Computed values

ordered NiSi0.25Ge0.75 (space group P21/m); DFT-PBEsol (remark: doubtful: the k-mesh, or the interpolation on it, may be too coarse); lattice constant a: 5.219 Å; lattice constant b: 3.445 Å
Mn2RuPtP2 (space group Pmn21), Co substituting for Mn (3-fold site), 25% Co; DFT-PBEsol; lattice constant a: 3.575 Å; lattice constant b: 6.050 Å; lattice constant c: 7.193 Å; mean distance from the doped site to its 3 nearest neighbours: 2.286 Å; change in volume per atom: -0.867 %
Al4NiCo2Ir (space group P4/mmm), Fe_{Ni} center, 1/4 substitution; DFT-PBEsol; lattice constant a: 2.892 Å; lattice constant c: 11.41 Å; mean distance from the doped site to its 14 nearest neighbours: 2.634 Å; change in volume per atom: -0.308 %
ThNi2Ge2 (space group I4/mmm), Pb substituting for Ge, under +0.75% of biaxial strain in the (001) plane (on the ordered crystal's own axes), 1 in 10; DFT-PBEsol; lattice constant a: 4.165 Å; lattice constant c: 9.684 Å; mean distance from the doped site to its 5 nearest neighbours: 2.655 Å; change in volume per atom: 1.695 %
Ti5ZrN6 (space group C2/m); DFT-PBE; lattice constant a: 13.33 Å; lattice constant b: 3.052 Å; lattice constant c: 6.106 Å; density: 5.698 g/cm³; mean distance to the nearest neighbour: 2.105 Å; β of the conventional cell: 103.3 °
ScInAl2O6 (space group R3), Co substituting for Al (site 1 of 2), 1 in 8; DFT-PBEsol; lattice constant a: 5.114 Å; lattice constant c: 13.19 Å; mean distance from the doped site to its 6 nearest neighbours: 1.929 Å; change in volume per atom: -0.281 %
ordered Sr0.6Ca0.4O (space group C2/m), Ba_{Sr} center (site 2 of 2), 1/9 substitution; DFT (LDA); lattice constant a: 11.60 Å; lattice constant b: 3.508 Å; lattice constant c: 8.637 Å; mean distance from the doped site to its 6 nearest neighbours: 2.606 Å; change in volume per atom: 1.881 %
ordered Si0.5Ge0.5 (space group P3m1); DFT-PBEsol; lattice constant a: 3.928 Å; lattice constant c: 19.24 Å
α-quartz SiO2 (space group P3221), Ge_{Si} center, 1/9 substitution; DFT-PBEsol; lattice constant a: 4.950 Å; lattice constant c: 5.456 Å; mean distance from the doped site to its 4 nearest neighbours: 1.738 Å; change in volume per atom: 0.536 %
Ti2CN (space group P4/mmm), O_{N} center, 10% O substitution; DFT-PBE; lattice constant a: 3.036 Å; lattice constant c: 4.290 Å; mean distance from the doped site to its 6 nearest neighbours: 2.228 Å; change in volume per atom: 0.232 %
VScSe2Te2 (space group P-6m2), P_{Se} center, 1/8 substitution; PBE+D3(BJ); lattice constant a: 3.459 Å; lattice constant c: 13.50 Å; mean distance from the doped site to its 3 nearest neighbours: 2.361 Å; change in volume per atom: 0.770 %
CdHgZnS3 (space group P3m1); DFT-r2SCAN; lattice constant a: 4.039 Å; lattice constant c: 20.07 Å
ZnHgCd2S4 (space group P3m1); DFT-PBEsol; lattice constant a: 4.034 Å; lattice constant c: 13.31 Å
In4As3Sb (space group Amm2), Si substituting for As (site 2 of 2), 16.7% Si; DFT-PBE; lattice constant a: 4.442 Å; lattice constant b: 8.885 Å; lattice constant c: 12.60 Å; mean distance from the doped site to its 4 nearest neighbours: 2.617 Å; change in volume per atom: -0.806 %
CdSnPBi (space group R3m), Ga substituting for Sn, 1 in 7; DFT-PBE; lattice constant a: 4.446 Å; lattice constant c: 22.38 Å; mean distance from the doped site to its nearest neighbour: 2.324 Å; change in volume per atom: -1.743 %
Ge2BiSb3Te8 (space group Pm); DFT-PBEsol; lattice constant a: 7.346 Å; lattice constant b: 4.272 Å; lattice constant c: 13.38 Å
CoSi2, (111) film, about 12 Å thick; DFT-PBE; lattice constant a: 3.798 Å; mean distance to the nearest neighbour: 2.302 Å
ordered Ge0.75Si0.25 (space group R3m), P_{Ge} center (next to 1 Ge and 3 Si), 1/21 substitution; DFT-r2SCAN; lattice constant a: 3.950 Å; lattice constant c: 19.38 Å; mean distance from the doped site to its 4 nearest neighbours: 2.377 Å; change in volume per atom: -0.961 %
Pb5Zn3O8 (space group P4mm); PBE+D3(BJ); lattice constant a: 4.009 Å; lattice constant c: 18.17 Å
rutile HfO2; DFT-PBEsol; lattice constant a: 4.811 Å; lattice constant c: 3.198 Å; density: 9.444 g/cm³; mean distance to the nearest neighbour: 2.076 Å; shortest distance between two atoms: 2.076 Å [experiment: HfO2 (phase not stated): density = 10.108 g/cm³ (X-ray diffraction)]
MoSe2, 2D form; DFT-PBE; lattice constant a: 3.317 Å; mean distance to the nearest neighbour: 2.541 Å; height between the outermost atoms: 3.339 Å; mean distance from Se to its 3 nearest neighbours: 2.541 Å
ordered Hg0.5Zn0.5S (space group P3m1); DFT-PBEsol; lattice constant a: 3.953 Å; lattice constant c: 13.14 Å
rock-salt NaCl (space group Fm-3m), Se substituting for Cl, 1 in 16; DFT-r2SCAN; lattice constant a: 5.619 Å; mean distance from the doped site to its 6 nearest neighbours: 2.900 Å; change in volume per atom: 1.836 %
ordered Sn0.75Ge0.25O2 (space group Pmmm); DFT-r2SCAN; lattice constant a: 3.133 Å; lattice constant b: 6.596 Å; lattice constant c: 6.662 Å